When the (11-20) face of Sn2GeSeTe2 in P3m1 (6.5 Å thick film) is calculated with DFT (PBE), the conduction band minimum below the vacuum level is 4.15 eV.
When the (10-11) surface of lonsdaleite (C) in P63/mmc (8.7 Å film, hydrogen-capped) is calculated with r2SCAN meta-GGA, the conduction band minimum below the vacuum level is 0.43 eV.
We ran revPBE on the (11-20) face of InAlSb2 in P3m1 (4.5 Å thick film) and found that its conduction band minimum below the vacuum level is 3.39 eV.
We ran r2SCAN meta-GGA on the (100) surface of KO3Cl in Pnma (13.8 Å film) and found that its conduction band minimum below the vacuum level is 0.98 eV.
We ran SCAN on the (11-20) face of CdSiN2 in R3m (9.4 Å thick film) and found that its conduction band minimum below the vacuum level is 4.58 eV.
When the (100) face of IrCoSi2 in P21 (4.6 Å thick film) is calculated with DFT (PBEsol), the conduction band minimum below the vacuum level is 4.74 eV.
In the lab, LiNbO3 (R3c) shows an electron affinity of 1.5 eV. When the (11-20) face of ferroelectric lithium metaniobate (7.7 Å thick film) is calculated with r2SCAN meta-GGA, the conduction band minimum below the vacuum level is 4.19 eV.
In the lab, SiO2 (amorphous) shows an electron affinity of 0.9 eV (298 K). When the (001) face of α-cristobalite silicon(IV) oxide in P43212 (5.3 Å thick film) is calculated with DFT (PBE), the conduction band minimum below the vacuum level is 3.80 eV.
We ran DFT (PBEsol) on the (110) face of β-carborundum (H-terminated 20.1 Å slab) and found that its conduction band minimum below the vacuum level is 3.60 eV.
When the (010) surface of Al6As5P in Cm (6.0 Å film) is calculated with PBE+D3(BJ), the conduction band minimum below the vacuum level is 4.93 eV.
We ran DFT (PBEsol) on the (001) face of plumbous fluoride (PbF2) in P41212 (12.1 Å thick film) and found that its conduction band minimum below the vacuum level is 2.31 eV.
When a free-standing 2D crystal of InGaSe2 in R3m (4L) is calculated with SCAN (remark: doubtful), the conduction band minimum below the vacuum level is 4.30 eV.
We ran DFT-LDA on the (11-20) surface of CuPt-ordered InGaSb2 in R3m (9.1 Å film) and found that its conduction band minimum below the vacuum level is 4.05 eV.
When a free-standing 2D crystal of Hf3S4Se2 is calculated with HSE03 (remark: doubtful), the conduction band minimum below the vacuum level is 4.84 eV.
We ran DFT-LDA on the (11-20) face of Mg2SSe in R3m (10.1 Å thick film) and found that its conduction band minimum below the vacuum level is 3.54 eV.
We ran LAK on a slab model of the (001) surface of strontium monotelluride (SrTe) (ca. 13 Å thick, outermost strontium exchanged for tin) and found that its conduction band minimum below the vacuum level is 3.82 eV.